Relaxed structures from a DFT study of Cr at the Σ13 (510)[001] symmetric tilt grain boundary in bcc Mo

They can include metastable forms and reference structures, such as a clean host or a free molecule. Learned potentials proposed many of the starting structures, and made any amorphous part.

A periodic cell (CrMo125, net moment 0.1 μB), relaxed in r2SCAN with the first 18 atoms held:
126
Lattice="4.7262 8.0329 0 -4.7262 8.0329 0 0 0 26.3832" pbc="T T T"
Mo -3.151 6.823 0
Mo 0 6.823 0
Mo 3.151 6.823 0
Mo -3.151 9.971 0
Mo 0 9.97 0
Mo 3.151 9.97 0
Mo 0 3.778 1.269
Mo -1.575 11.81 1.269
Mo 1.575 11.81 1.269
Mo 0 0.577 1.606
Mo -1.575 8.61 1.606
Mo 1.575 8.61 1.606
Mo 0 0.577 24.777
Mo -1.575 8.61 24.777
Mo 1.575 8.61 24.777
Mo 0 3.778 25.114
Mo -1.575 11.81 25.114
Mo 1.575 11.81 25.114
Mo -1.576 5.631 2.2
Mo 1.575 5.631 2.2
Mo 0 13.664 2.199
Mo -3.151 10.496 2.982
Mo -0.001 10.496 2.982
Mo 3.15 10.496 2.982
Mo -3.151 7.413 3.463
Mo -0.001 7.412 3.462
Mo 3.151 7.413 3.462
Mo -0.001 4.35 4.177
Mo -1.577 12.384 4.177
Mo 1.574 12.383 4.178
Mo 1.575 9.262 4.749
Mo -0.001 1.23 4.75
Mo -1.576 9.263 4.75
Mo -1.577 6.188 5.34
Mo 1.574 6.188 5.34
Mo -0.001 14.221 5.34
Mo -1.578 3.092 6.002
Mo 1.573 3.091 6.001
Mo -0.002 11.125 6.002
Mo -3.153 8.04 6.609
Mo -0.003 8.042 6.607
Mo 3.15 8.042 6.607
Mo -0.002 4.955 7.21
Mo -1.577 12.988 7.21
Mo 1.573 12.989 7.212
Mo -0.002 1.862 7.883
Mo -1.58 9.894 7.883
Mo 1.572 9.894 7.877
Mo -1.577 6.818 8.463
Mo 1.573 6.821 8.46
Mo -0.004 14.851 8.463
Mo -1.575 3.693 9.041
Mo 1.571 3.698 9.042
Mo -0.007 11.727 9.04
Mo -3.154 8.673 9.757
Mo -0.007 8.673 9.755
Mo 3.151 8.673 9.756
Mo -3.155 5.579 10.224
Mo 0.012 5.574 10.225
Mo 3.13 5.574 10.225
Mo 1.569 10.453 11.021
Mo 0.035 2.449 11.053
Mo -1.623 10.48 11.052
Mo -1.571 7.462 11.589
Mo 1.575 7.457 11.58
Mo -0.004 15.495 11.588
Cr 1.567 4.327 11.84
Mo -1.555 4.264 11.937
Mo -0.042 12.298 11.935
Mo -3.149 6.087 13.188
Mo 0.019 6.073 13.172
Mo 3.137 6.077 13.173
Mo -3.15 9.226 13.16
Mo 0.001 9.232 13.19
Mo 3.151 9.233 13.19
Mo 1.586 4.194 14.298
Mo -1.581 4.242 14.462
Mo 0.03 12.275 14.46
Mo -1.57 7.443 14.79
Mo 1.581 7.422 14.787
Mo 0.007 15.476 14.79
Mo 0.01 2.393 15.368
Mo -1.569 10.426 15.367
Mo 1.584 10.409 15.377
Mo 0.017 5.542 16.138
Mo 3.146 5.541 16.136
Mo -3.145 5.561 16.166
Mo -3.146 8.641 16.631
Mo 0.004 8.635 16.634
Mo 3.156 8.635 16.635
Mo 1.581 3.67 17.315
Mo -1.569 3.671 17.352
Mo 0.004 11.704 17.352
Mo -1.569 6.794 17.92
Mo 1.58 6.788 17.915
Mo 0.002 14.827 17.919
Mo 0.004 1.838 18.509
Mo -1.572 9.87 18.509
Mo 1.579 9.869 18.511
Mo 0.005 4.934 19.165
Mo -1.573 12.968 19.164
Mo 1.579 12.968 19.172
Mo -3.147 8.022 19.777
Mo 0.004 8.02 19.775
Mo 3.154 8.02 19.775
Mo -1.571 3.074 20.384
Mo 1.579 3.076 20.376
Mo 0.004 11.106 20.384
Mo -1.57 6.172 21.042
Mo 1.579 6.171 21.044
Mo 0.003 14.205 21.042
Mo 0.004 1.215 21.635
Mo -1.573 9.248 21.635
Mo 1.578 9.248 21.634
Mo 0.003 4.34 22.204
Mo -1.573 12.372 22.203
Mo 1.578 12.373 22.206
Mo -3.149 7.406 22.924
Mo 0.002 7.405 22.921
Mo 3.153 7.406 22.922
Mo -3.149 10.491 23.401
Mo 0.002 10.489 23.403
Mo 3.153 10.489 23.403
Mo -1.574 5.628 24.183
Mo 1.577 5.628 24.183
Mo 0.001 13.661 24.183

A periodic cell (CrMo125), relaxed in r2SCAN with the first 18 atoms held:
126
Lattice="4.7262 8.0329 0 -4.7262 8.0329 0 0 0 26.3832" pbc="T T T"
Mo -3.151 6.823 0
Mo 0 6.823 0
Mo 3.151 6.823 0
Mo -3.151 9.971 0
Mo 0 9.97 0
Mo 3.151 9.97 0
Mo 0 3.778 1.269
Mo -1.575 11.81 1.269
Mo 1.575 11.81 1.269
Mo 0 0.577 1.606
Mo -1.575 8.61 1.606
Mo 1.575 8.61 1.606
Mo 0 0.577 24.777
Mo -1.575 8.61 24.777
Mo 1.575 8.61 24.777
Mo 0 3.778 25.114
Mo -1.575 11.81 25.114
Mo 1.575 11.81 25.114
Mo -1.576 5.629 2.2
Mo 1.574 5.629 2.2
Mo -0.001 13.662 2.2
Mo -3.153 10.492 2.981
Mo -0.002 10.492 2.981
Mo 3.149 10.492 2.981
Mo -3.152 7.408 3.462
Mo -0.001 7.408 3.461
Mo 3.149 7.408 3.462
Mo -0.003 4.346 4.179
Mo -1.579 12.378 4.178
Mo 1.573 12.377 4.178
Mo -0.003 1.223 4.747
Mo -1.578 9.256 4.749
Mo 1.573 9.255 4.748
Mo -1.579 6.18 5.34
Mo 1.571 6.18 5.34
Mo -0.004 14.213 5.34
Mo -1.58 3.083 6.001
Mo 1.57 3.083 6.001
Mo -0.005 11.115 6.001
Mo -3.156 8.031 6.607
Mo -0.005 8.031 6.608
Mo 3.145 8.031 6.607
Mo -0.006 4.945 7.219
Mo -1.581 12.978 7.212
Mo 1.569 12.977 7.212
Mo -0.007 1.847 7.875
Mo -1.583 9.881 7.876
Mo 1.569 9.881 7.876
Mo -1.582 6.807 8.466
Mo 1.568 6.806 8.466
Mo -0.007 14.839 8.463
Mo -1.584 3.682 9.038
Mo 1.568 3.682 9.04
Mo -0.008 11.715 9.036
Mo -3.156 8.653 9.753
Mo -0.008 8.657 9.759
Mo 3.141 8.653 9.753
Mo -3.158 5.569 10.224
Mo -0.01 5.578 10.248
Mo 3.137 5.568 10.226
Mo -0.013 2.398 11.011
Mo -1.595 10.429 11.021
Mo 1.567 10.427 11.021
Mo -1.552 7.433 11.617
Mo 1.545 7.432 11.618
Mo -0.003 15.483 11.591
Mo -1.568 4.276 11.939
Mo 1.525 4.278 11.945
Mo -0.018 12.285 11.93
Mo -3.137 6.089 13.192
Cr 0.003 6.115 13.192
Mo 3.142 6.089 13.192
Mo -3.15 9.229 13.192
Mo 0 9.205 13.191
Mo 3.151 9.229 13.191
Mo -1.522 4.278 14.44
Mo 1.571 4.277 14.446
Mo 0.02 12.286 14.455
Mo -1.539 7.432 14.766
Mo 1.558 7.433 14.767
Mo 0.009 15.483 14.793
Mo 0.016 2.398 15.373
Mo -1.565 10.428 15.363
Mo 1.597 10.429 15.362
Mo 0.012 5.577 16.136
Mo -3.135 5.568 16.158
Mo 3.16 5.569 16.159
Mo -3.139 8.651 16.63
Mo 0.01 8.656 16.624
Mo 3.158 8.652 16.63
Mo -1.566 3.682 17.344
Mo 1.586 3.682 17.346
Mo 0.01 11.714 17.349
Mo -1.566 6.808 17.919
Mo 1.583 6.808 17.919
Mo 0.009 14.84 17.922
Mo 0.008 1.848 18.509
Mo -1.567 9.882 18.507
Mo 1.584 9.882 18.507
Mo 0.008 4.945 19.164
Mo -1.567 12.978 19.171
Mo 1.583 12.978 19.171
Mo -3.143 8.031 19.777
Mo 0.007 8.031 19.776
Mo 3.158 8.031 19.777
Mo -1.567 3.083 20.383
Mo 1.582 3.083 20.384
Mo 0.008 11.115 20.384
Mo -1.568 6.179 21.044
Mo 1.582 6.18 21.044
Mo 0.007 14.212 21.044
Mo 0.005 1.222 21.635
Mo -1.57 9.254 21.634
Mo 1.581 9.254 21.634
Mo 0.005 4.346 22.204
Mo -1.57 12.378 22.205
Mo 1.581 12.378 22.205
Mo -3.147 7.409 22.922
Mo 0.004 7.409 22.922
Mo 3.154 7.41 22.922
Mo -3.147 10.493 23.403
Mo 0.003 10.492 23.402
Mo 3.154 10.493 23.403
Mo -1.574 5.629 24.184
Mo 1.577 5.629 24.184
Mo 0.002 13.663 24.184

A periodic cell (CrMo125), relaxed in r2SCAN with the first 18 atoms held:
126
Lattice="4.7262 8.0329 0 -4.7262 8.0329 0 0 0 26.3832" pbc="T T T"
Mo -3.151 6.823 0
Mo 0 6.823 0
Mo 3.151 6.823 0
Mo -3.151 9.971 0
Mo 0 9.97 0
Mo 3.151 9.97 0
Mo 0 3.778 1.269
Mo -1.575 11.81 1.269
Mo 1.575 11.81 1.269
Mo 0 0.577 1.606
Mo -1.575 8.61 1.606
Mo 1.575 8.61 1.606
Mo 0 0.577 24.777
Mo -1.575 8.61 24.777
Mo 1.575 8.61 24.777
Mo 0 3.778 25.114
Mo -1.575 11.81 25.114
Mo 1.575 11.81 25.114
Mo -1.576 5.63 2.199
Mo 1.575 5.63 2.199
Mo -0.001 13.662 2.198
Mo -3.152 10.493 2.981
Mo -0.001 10.492 2.981
Mo 3.151 10.493 2.98
Mo -3.151 7.409 3.46
Mo 0 7.409 3.461
Mo 3.15 7.409 3.46
Mo -0.001 4.346 4.179
Mo -1.576 12.379 4.177
Mo 1.574 12.378 4.177
Mo -0.001 1.223 4.747
Mo -1.576 9.256 4.747
Mo 1.575 9.256 4.747
Mo -1.576 6.181 5.34
Mo 1.574 6.181 5.34
Mo -0.001 14.214 5.337
Mo -1.578 3.084 6
Mo 1.573 3.084 6
Mo -0.002 11.117 5.998
Mo -3.151 8.031 6.604
Mo -0.002 8.031 6.607
Mo 3.147 8.031 6.604
Mo -0.002 4.951 7.223
Mo -1.58 12.979 7.209
Mo 1.576 12.979 7.209
Mo -0.003 1.854 7.871
Mo -1.579 9.882 7.87
Mo 1.573 9.882 7.87
Mo -1.56 6.796 8.473
Mo 1.553 6.796 8.473
Mo -0.003 14.84 8.455
Mo -1.563 3.706 9.033
Mo 1.556 3.706 9.033
Mo -0.003 11.715 9.031
Mo -0.003 8.643 9.745
Mo -3.151 8.658 9.738
Mo 3.144 8.658 9.738
Mo -3.145 5.577 10.212
Cr -0.005 5.581 10.191
Mo 3.136 5.577 10.212
Mo -0.006 2.401 10.998
Mo -1.589 10.438 11.011
Mo 1.576 10.438 11.01
Mo -1.563 7.44 11.561
Mo 1.562 7.44 11.561
Mo 0 15.489 11.582
Mo -1.548 4.284 11.879
Mo 1.53 4.284 11.879
Mo -0.01 12.287 11.926
Mo -3.146 6.095 13.18
Mo 0.002 6.088 13.156
Mo 3.15 6.096 13.18
Mo -3.152 9.244 13.176
Mo 0 9.237 13.178
Mo 3.152 9.245 13.177
Mo -1.574 4.242 14.423
Mo 1.597 4.243 14.422
Mo 0.012 12.285 14.454
Mo -1.567 7.45 14.781
Mo 1.58 7.45 14.781
Mo 0.007 15.487 14.79
Mo 0.009 2.406 15.371
Mo -1.567 10.43 15.375
Mo 1.584 10.43 15.376
Mo 0.006 5.563 16.14
Mo -3.142 5.567 16.154
Mo 3.155 5.567 16.153
Mo 0.005 8.649 16.635
Mo -3.146 8.652 16.634
Mo 3.156 8.652 16.634
Mo -1.569 3.682 17.346
Mo 1.58 3.682 17.346
Mo 0.005 11.716 17.353
Mo -1.57 6.805 17.919
Mo 1.579 6.805 17.919
Mo 0.004 14.839 17.922
Mo 0.004 1.849 18.512
Mo -1.572 9.881 18.512
Mo 1.58 9.881 18.512
Mo 0.004 4.945 19.167
Mo -1.572 12.978 19.17
Mo 1.58 12.978 19.171
Mo -3.147 8.03 19.778
Mo 0.004 8.029 19.778
Mo 3.155 8.03 19.778
Mo -1.571 3.082 20.385
Mo 1.579 3.082 20.385
Mo 0.004 11.115 20.386
Mo -1.571 6.179 21.045
Mo 1.579 6.179 21.044
Mo 0.004 14.212 21.045
Mo 0.003 1.221 21.637
Mo -1.572 9.254 21.636
Mo 1.579 9.254 21.636
Mo 0.003 4.345 22.205
Mo -1.573 12.378 22.206
Mo 1.578 12.378 22.206
Mo -3.148 7.409 22.924
Mo 0.002 7.409 22.923
Mo 3.153 7.409 22.923
Mo -3.149 10.493 23.403
Mo 0.002 10.492 23.403
Mo 3.153 10.493 23.403
Mo -1.574 5.629 24.185
Mo 1.577 5.629 24.185
Mo 0.001 13.662 24.185

A periodic cell (CrMo125, net moment 1.2 μB), relaxed in r2SCAN with the first 18 atoms held:
126
Lattice="4.7262 8.0329 0 -4.7262 8.0329 0 0 0 26.3832" pbc="T T T"
Mo -3.151 6.823 0
Mo 0 6.823 0
Mo 3.151 6.823 0
Mo -3.151 9.971 0
Mo 0 9.97 0
Mo 3.151 9.97 0
Mo 0 3.778 1.269
Mo -1.575 11.81 1.269
Mo 1.575 11.81 1.269
Mo 0 0.577 1.606
Mo -1.575 8.61 1.606
Mo 1.575 8.61 1.606
Mo 0 0.577 24.777
Mo -1.575 8.61 24.777
Mo 1.575 8.61 24.777
Mo 0 3.778 25.114
Mo -1.575 11.81 25.114
Mo 1.575 11.81 25.114
Mo -1.576 5.63 2.197
Mo 1.575 5.63 2.197
Mo -0.001 13.663 2.198
Mo -3.152 10.493 2.978
Mo -0.001 10.492 2.979
Mo 3.15 10.493 2.978
Mo -3.151 7.409 3.457
Mo -0.001 7.409 3.458
Mo 3.15 7.409 3.457
Mo -0.001 4.346 4.174
Mo -1.577 12.38 4.174
Mo 1.574 12.379 4.174
Mo -0.001 1.225 4.745
Mo -1.577 9.257 4.744
Mo 1.575 9.257 4.744
Mo -1.577 6.182 5.336
Mo 1.574 6.182 5.335
Mo -0.002 14.214 5.337
Mo -1.579 3.086 5.994
Mo 1.573 3.086 5.994
Mo -0.003 11.117 5.997
Mo -3.155 8.033 6.599
Mo -0.003 8.032 6.602
Mo 3.149 8.032 6.599
Mo -0.002 4.946 7.205
Mo -1.577 12.981 7.206
Mo 1.572 12.982 7.207
Mo -0.004 1.853 7.87
Mo -1.581 9.884 7.867
Mo 1.573 9.884 7.867
Mo -1.58 6.81 8.457
Mo 1.573 6.81 8.457
Mo -0.004 14.841 8.462
Mo -1.58 3.685 9.027
Mo 1.572 3.686 9.027
Mo -0.004 11.719 9.029
Mo -3.158 8.657 9.736
Mo -0.004 8.659 9.743
Mo 3.151 8.657 9.737
Mo -3.155 5.567 10.226
Mo -0.005 5.568 10.211
Mo 3.143 5.567 10.226
Cr -0.008 2.388 10.929
Mo -1.605 10.43 10.999
Mo 1.59 10.43 10.999
Mo 1.576 7.45 11.582
Mo -1.577 7.45 11.582
Mo 0 15.535 11.588
Mo -1.544 4.206 11.913
Mo 1.521 4.204 11.915
Mo -0.011 12.274 11.928
Mo -3.147 6.094 13.181
Mo 0.002 6.088 13.182
Mo 3.151 6.094 13.181
Mo 0 9.237 13.206
Mo -3.155 9.256 13.21
Mo 3.157 9.257 13.21
Mo -1.576 4.255 14.438
Mo 1.603 4.255 14.438
Mo 0.013 12.294 14.457
Mo -1.568 7.451 14.791
Mo 1.582 7.451 14.791
Mo 0.007 15.486 14.797
Mo 0.01 2.406 15.375
Mo -1.564 10.432 15.378
Mo 1.584 10.432 15.378
Mo -3.143 5.572 16.163
Mo 0.008 5.565 16.158
Mo 3.159 5.572 16.162
Mo -3.145 8.654 16.64
Mo 0.006 8.65 16.64
Mo 3.158 8.654 16.639
Mo -1.568 3.683 17.352
Mo 1.581 3.683 17.352
Mo 0.006 11.716 17.358
Mo -1.57 6.807 17.927
Mo 1.58 6.806 17.927
Mo 0.005 14.841 17.929
Mo 0.005 1.849 18.517
Mo -1.571 9.881 18.517
Mo 1.58 9.882 18.517
Mo 0.005 4.945 19.175
Mo -1.571 12.978 19.176
Mo 1.58 12.978 19.176
Mo -3.146 8.031 19.784
Mo 0.005 8.03 19.783
Mo 3.155 8.031 19.784
Mo -1.57 3.083 20.389
Mo 1.58 3.083 20.389
Mo 0.005 11.115 20.39
Mo -1.571 6.18 21.049
Mo 1.58 6.179 21.049
Mo 0.005 14.213 21.05
Mo 0.004 1.222 21.64
Mo -1.571 9.254 21.639
Mo 1.579 9.254 21.639
Mo 0.004 4.345 22.209
Mo -1.572 12.378 22.209
Mo 1.579 12.379 22.209
Mo -3.148 7.409 22.927
Mo 0.003 7.409 22.926
Mo 3.153 7.409 22.926
Mo -3.148 10.492 23.405
Mo 0.002 10.492 23.405
Mo 3.153 10.492 23.405
Mo -1.574 5.63 24.188
Mo 1.577 5.63 24.187
Mo 0.001 13.662 24.188

A periodic cell (CrMo125), relaxed in r2SCAN with the first 18 atoms held:
126
Lattice="4.7262 8.0329 0 -4.7262 8.0329 0 0 0 26.3832" pbc="T T T"
Mo -3.151 6.823 0
Mo 0 6.823 0
Mo 3.151 6.823 0
Mo -3.151 9.971 0
Mo 0 9.97 0
Mo 3.151 9.97 0
Mo 0 3.778 1.269
Mo -1.575 11.81 1.269
Mo 1.575 11.81 1.269
Mo 0 0.577 1.606
Mo -1.575 8.61 1.606
Mo 1.575 8.61 1.606
Mo 0 0.577 24.777
Mo -1.575 8.61 24.777
Mo 1.575 8.61 24.777
Mo 0 3.778 25.114
Mo -1.575 11.81 25.114
Mo 1.575 11.81 25.114
Mo -1.577 5.63 2.197
Mo 1.575 5.63 2.197
Mo 0 13.663 2.197
Mo -3.152 10.492 2.979
Mo -0.001 10.492 2.979
Mo 3.15 10.492 2.979
Mo -3.151 7.408 3.462
Mo 0 7.408 3.458
Mo 3.15 7.408 3.458
Mo -0.002 4.344 4.175
Mo -1.577 12.377 4.175
Mo 1.574 12.377 4.175
Mo -0.001 1.222 4.746
Mo -1.577 9.255 4.746
Mo 1.574 9.255 4.744
Mo -1.577 6.18 5.337
Mo 1.573 6.179 5.334
Mo -0.002 14.213 5.337
Mo -1.578 3.082 5.995
Mo 1.572 3.08 5.996
Mo -0.004 11.115 5.995
Mo -3.154 8.034 6.613
Mo -0.005 8.03 6.601
Mo 3.15 8.03 6.601
Mo -0.003 4.942 7.206
Mo -1.579 12.976 7.206
Mo 1.572 12.982 7.206
Mo 0.008 1.837 7.877
Mo -1.593 9.87 7.877
Mo 1.571 9.881 7.863
Mo -1.592 6.823 8.463
Mo 1.571 6.803 8.453
Mo 0.008 14.856 8.463
Mo -1.579 3.686 9.021
Mo 1.57 3.664 9.024
Mo -0.006 11.719 9.021
Cr -3.155 8.653 9.721
Mo -0.019 8.654 9.732
Mo 3.16 8.654 9.732
Mo -3.157 5.594 10.212
Mo -0.008 5.572 10.212
Mo 3.146 5.571 10.212
Mo 0.014 2.376 10.972
Mo -1.607 10.408 10.972
Mo 1.566 10.434 10.99
Mo -1.597 7.471 11.563
Mo 1.574 7.455 11.577
Mo 0.019 15.505 11.563
Mo -1.581 4.242 11.913
Mo 1.563 4.235 11.917
Mo -0.019 12.275 11.914
Mo -3.148 6.1 13.177
Mo 0 6.098 13.178
Mo 3.156 6.099 13.178
Mo -3.15 9.246 13.215
Mo -0.002 9.249 13.18
Mo 3.155 9.249 13.18
Mo -1.562 4.257 14.445
Mo 1.591 4.263 14.45
Mo 0.016 12.29 14.445
Mo -1.568 7.456 14.786
Mo 1.583 7.457 14.787
Mo 0.008 15.489 14.787
Mo 0.012 2.405 15.377
Mo -1.565 10.438 15.377
Mo 1.586 10.437 15.376
Mo -3.142 5.573 16.158
Mo 0.008 5.573 16.158
Mo 3.159 5.573 16.158
Mo -3.144 8.657 16.638
Mo 0.007 8.656 16.637
Mo 3.157 8.656 16.637
Mo -1.568 3.687 17.353
Mo 1.582 3.687 17.355
Mo 0.007 11.72 17.353
Mo -1.57 6.81 17.924
Mo 1.581 6.811 17.925
Mo 0.006 14.843 17.924
Mo 0.005 1.852 18.515
Mo -1.57 9.885 18.515
Mo 1.581 9.885 18.515
Mo 0.005 4.949 19.174
Mo -1.57 12.982 19.174
Mo 1.581 12.981 19.173
Mo -3.146 8.033 19.782
Mo 0.005 8.033 19.781
Mo 3.156 8.033 19.781
Mo -1.57 3.085 20.388
Mo 1.581 3.085 20.389
Mo 0.006 11.118 20.388
Mo -1.57 6.182 21.048
Mo 1.581 6.181 21.048
Mo 0.005 14.214 21.048
Mo 0.004 1.223 21.638
Mo -1.571 9.256 21.638
Mo 1.58 9.256 21.638
Mo 0.004 4.347 22.208
Mo -1.572 12.38 22.208
Mo 1.579 12.38 22.208
Mo -3.148 7.411 22.925
Mo 0.003 7.41 22.925
Mo 3.154 7.411 22.925
Mo -3.148 10.494 23.404
Mo 0.003 10.493 23.404
Mo 3.153 10.493 23.405
Mo -1.574 5.63 24.187
Mo 1.577 5.63 24.187
Mo 0.002 13.663 24.187

A periodic cell (CrMo125, net moment 1.1 μB), relaxed in r2SCAN with the first 18 atoms held:
126
Lattice="4.7262 8.0329 0 -4.7262 8.0329 0 0 0 26.3832" pbc="T T T"
Mo -3.151 6.823 0
Mo 0 6.823 0
Mo 3.151 6.823 0
Mo -3.151 9.971 0
Mo 0 9.97 0
Mo 3.151 9.97 0
Mo 0 3.778 1.269
Mo -1.575 11.81 1.269
Mo 1.575 11.81 1.269
Mo 0 0.577 1.606
Mo -1.575 8.61 1.606
Mo 1.575 8.61 1.606
Mo 0 0.577 24.777
Mo -1.575 8.61 24.777
Mo 1.575 8.61 24.777
Mo 0 3.778 25.114
Mo -1.575 11.81 25.114
Mo 1.575 11.81 25.114
Mo -1.576 5.629 2.197
Mo 1.575 5.629 2.199
Mo -0.001 13.662 2.197
Mo -3.152 10.491 2.978
Mo -0.001 10.491 2.98
Mo 3.15 10.491 2.979
Mo -3.152 7.407 3.459
Mo 0 7.407 3.459
Mo 3.15 7.407 3.459
Mo -0.001 4.343 4.175
Mo -1.577 12.376 4.175
Mo 1.574 12.376 4.175
Mo -0.002 1.221 4.746
Mo -1.576 9.254 4.746
Mo 1.574 9.254 4.745
Mo -1.577 6.177 5.336
Mo 1.573 6.179 5.339
Mo -0.002 14.21 5.336
Mo -1.579 3.079 5.997
Mo 1.572 3.08 5.995
Mo -0.003 11.112 5.997
Mo -3.154 8.029 6.603
Mo -0.002 8.027 6.602
Mo 3.147 8.027 6.603
Mo -0.004 4.942 7.208
Mo -1.578 12.975 7.208
Mo 1.572 12.975 7.208
Mo -0.006 1.845 7.87
Mo -1.579 9.878 7.87
Mo 1.571 9.875 7.874
Mo -1.578 6.805 8.457
Mo 1.571 6.802 8.47
Mo -0.005 14.838 8.458
Mo -1.582 3.678 9.03
Mo 1.571 3.679 9.026
Mo -0.004 11.711 9.03
Mo -3.155 8.65 9.745
Mo 0.002 8.649 9.749
Mo 3.14 8.649 9.75
Mo -3.157 5.562 10.218
Mo -0.006 5.573 10.218
Mo 3.144 5.573 10.218
Mo -0.009 2.401 11.004
Mo -1.583 10.433 11.004
Mo 1.567 10.387 11.033
Cr 1.575 7.439 11.569
Mo -1.557 7.456 11.582
Mo -0.02 15.489 11.582
Mo -1.589 4.255 11.923
Mo 1.563 4.275 11.916
Mo -0.011 12.288 11.923
Mo -3.148 6.107 13.185
Mo 0.011 6.119 13.178
Mo 3.144 6.118 13.178
Mo -3.15 9.257 13.197
Mo 0.007 9.259 13.185
Mo 3.146 9.259 13.186
Mo -1.554 4.262 14.446
Mo 1.591 4.271 14.445
Mo 0.011 12.295 14.446
Mo -1.566 7.461 14.791
Mo 1.583 7.474 14.767
Mo 0.006 15.494 14.791
Mo 0.014 2.412 15.377
Mo -1.566 10.445 15.377
Mo 1.587 10.446 15.383
Mo -3.142 5.579 16.159
Mo 0.009 5.58 16.155
Mo 3.16 5.581 16.156
Mo -3.143 8.662 16.638
Mo 0.008 8.663 16.637
Mo 3.157 8.663 16.637
Mo -1.567 3.693 17.353
Mo 1.583 3.693 17.353
Mo 0.007 11.726 17.353
Mo -1.569 6.816 17.925
Mo 1.582 6.817 17.919
Mo 0.007 14.849 17.925
Mo 0.006 1.857 18.515
Mo -1.57 9.89 18.515
Mo 1.581 9.89 18.517
Mo 0.006 4.953 19.173
Mo -1.57 12.986 19.173
Mo 1.581 12.986 19.174
Mo -3.145 8.037 19.781
Mo 0.006 8.038 19.781
Mo 3.156 8.038 19.782
Mo -1.569 3.089 20.388
Mo 1.581 3.089 20.388
Mo 0.006 11.122 20.388
Mo -1.57 6.185 21.048
Mo 1.581 6.185 21.046
Mo 0.005 14.218 21.048
Mo 0.004 1.226 21.638
Mo -1.571 9.259 21.638
Mo 1.58 9.259 21.639
Mo 0.004 4.35 22.208
Mo -1.571 12.383 22.208
Mo 1.58 12.383 22.208
Mo -3.148 7.412 22.925
Mo 0.003 7.412 22.925
Mo 3.154 7.412 22.925
Mo -3.148 10.495 23.405
Mo 0.003 10.495 23.404
Mo 3.154 10.495 23.404
Mo -1.574 5.631 24.187
Mo 1.577 5.631 24.186
Mo 0.001 13.664 24.186

A periodic cell (CrMo125, net moment 2.8 μB), relaxed in r2SCAN with the first 18 atoms held:
126
Lattice="4.7262 8.0329 0 -4.7262 8.0329 0 0 0 26.3832" pbc="T T T"
Mo -3.151 6.823 0
Mo 0 6.823 0
Mo 3.151 6.823 0
Mo -3.151 9.971 0
Mo 0 9.97 0
Mo 3.151 9.97 0
Mo 0 3.778 1.269
Mo -1.575 11.81 1.269
Mo 1.575 11.81 1.269
Mo 0 0.577 1.606
Mo -1.575 8.61 1.606
Mo 1.575 8.61 1.606
Mo 0 0.577 24.777
Mo -1.575 8.61 24.777
Mo 1.575 8.61 24.777
Mo 0 3.778 25.114
Mo -1.575 11.81 25.114
Mo 1.575 11.81 25.114
Mo -1.576 5.629 2.19
Mo 1.575 5.629 2.19
Mo -0.001 13.662 2.191
Mo -3.152 10.49 2.973
Mo -0.001 10.49 2.975
Mo 3.15 10.49 2.975
Mo -3.151 7.405 3.452
Mo -0.001 7.405 3.451
Mo 3.15 7.406 3.451
Mo -0.002 4.343 4.168
Mo -1.576 12.376 4.168
Mo 1.574 12.375 4.166
Mo -0.002 1.218 4.734
Mo -1.576 9.251 4.734
Mo 1.574 9.252 4.737
Mo -1.577 6.175 5.325
Mo 1.573 6.176 5.327
Mo -0.003 14.208 5.325
Mo -1.579 3.08 5.988
Mo 1.572 3.079 5.982
Mo -0.003 11.112 5.988
Mo -3.154 8.026 6.591
Mo -0.003 8.025 6.589
Mo 3.147 8.025 6.589
Mo -0.004 4.942 7.198
Mo -1.579 12.975 7.198
Mo 1.572 12.974 7.197
Mo -0.006 1.843 7.844
Mo -1.579 9.877 7.844
Mo 1.571 9.877 7.858
Mo -1.579 6.798 8.441
Mo 1.571 6.801 8.449
Mo -0.005 14.831 8.441
Mo -1.582 3.681 9.021
Mo 1.57 3.676 9.009
Mo -0.003 11.713 9.02
Mo -3.155 8.638 9.722
Mo -0.003 8.647 9.725
Mo 3.144 8.648 9.725
Mo -3.157 5.56 10.213
Mo -0.005 5.562 10.214
Mo 3.142 5.563 10.214
Mo -0.016 2.394 10.947
Mo -1.577 10.428 10.947
Mo 1.567 10.421 10.994
Mo -1.561 7.445 11.563
Mo 1.574 7.451 11.594
Mo -0.017 15.477 11.565
Mo -1.59 4.238 11.931
Mo 1.561 4.239 11.918
Mo -0.012 12.269 11.93
Mo -3.149 6.133 13.193
Mo 0 6.078 13.193
Mo 3.156 6.076 13.192
Mo -0.038 9.223 13.191
Mo 3.19 9.22 13.192
Cr -3.148 9.371 13.191
Mo -1.561 4.237 14.455
Mo 1.59 4.239 14.468
Mo 0.016 12.271 14.455
Mo -1.553 7.445 14.819
Mo 1.583 7.451 14.79
Mo -0.009 15.478 14.82
Mo 0.004 2.394 15.437
Mo -1.557 10.427 15.436
Mo 1.586 10.421 15.389
Mo -3.142 5.559 16.17
Mo 0.01 5.562 16.17
Mo 3.157 5.562 16.17
Mo -3.144 8.637 16.66
Mo 0.008 8.647 16.659
Mo 3.156 8.647 16.659
Mo -1.569 3.681 17.364
Mo 1.583 3.676 17.375
Mo 0.009 11.713 17.364
Mo -1.569 6.8 17.943
Mo 1.582 6.802 17.935
Mo 0.005 14.832 17.944
Mo 0.004 1.844 18.54
Mo -1.569 9.877 18.54
Mo 1.581 9.877 18.526
Mo 0.005 4.942 19.185
Mo -1.57 12.975 19.185
Mo 1.581 12.974 19.186
Mo -3.146 8.026 19.793
Mo 0.005 8.024 19.795
Mo 3.156 8.025 19.795
Mo -1.57 3.079 20.396
Mo 1.581 3.079 20.403
Mo 0.006 11.112 20.397
Mo -1.57 6.174 21.059
Mo 1.581 6.176 21.058
Mo 0.005 14.207 21.059
Mo 0.004 1.217 21.648
Mo -1.571 9.249 21.649
Mo 1.58 9.25 21.646
Mo 0.004 4.343 22.215
Mo -1.571 12.376 22.215
Mo 1.579 12.376 22.217
Mo -3.148 7.406 22.932
Mo 0.003 7.407 22.933
Mo 3.154 7.407 22.934
Mo -3.148 10.49 23.41
Mo 0.003 10.49 23.408
Mo 3.154 10.491 23.408
Mo -1.574 5.629 24.194
Mo 1.577 5.629 24.194
Mo 0.001 13.662 24.194
